Simulation summary

[LC-ωPBE-D3(BJ)/SMD//B3LYP-D4 with no outer waters] aqueous conversion of [VF5(H2O)]⁻ (octahedral, doublet) to [VF5]⁻ (trigonal bipyramidal, doublet), stoichiometry completed with H₂O(l) (remark: not checked against measurements): standard-state Gibbs free energy change (25 °C) = 7.8 kJ mol⁻¹
[r2SCAN-D4/SMD//B3LYP-D4 with no outer waters] the aqueous conversion of [Bi(C6H6O7)(H2O)5]⁺ (distorted dodecahedral, singlet, ligand bound by 1 alcohol OH and 2 carboxyl O, protonated at carboxyl O and coordinated alcohol O) to [Bi(C6H6O7)(H2O)4]⁺ (pentagonal bipyramidal, singlet, ligand bound by 1 alcohol OH and 2 carboxyl O, protonated at carboxyl O and coordinated alcohol O), balanced by liquid water; ligand, in any protonation state: citrate (remark: not checked against measurements): standard-state Gibbs free energy change (25 °C) = 1.9 kJ mol⁻¹